Computed values

At the PBE level, GaAlNP (P3m1) (remark: doubtful) shows an elastic constant C44 of 52.32 GPa, a Poisson's ratio (Hill average) of 0.286, a Vickers hardness (empirical estimate) of 8.259 GPa, a longitudinal speed of sound in a polycrystal of 6.928 km/s, a transverse speed of sound in a polycrystal of 3.791 km/s and an elastic Debye temperature of 505.2 K.
At the MACE-MPA-0 (machine-learned potential) level, Fe6CoPdNi2 (P4mm) (remark: doubtful: it relaxed to a cell whose proportions differ from the given one's by over 8%) shows an elastic constant C44 of 116.6 GPa and a Poisson's ratio (Hill average) of 0.346.
At the r2SCAN level, BeGeAs2 (I-42d) shows an elastic constant C44 of 70.36 GPa, a Poisson's ratio (Hill average) of 0.202, a longitudinal speed of sound in a polycrystal of 5.666 km/s, a transverse speed of sound in a polycrystal of 3.464 km/s and an elastic Debye temperature of 420.7 K.
According to SevenNet-l3i5+D3(BJ) (machine-learned potential), Nb2O15Sr5Ta2 (#164) has an elastic constant C44 of 28.56 GPa and a highest zone-centre vibration of the computed cell of 868.3 cm⁻¹.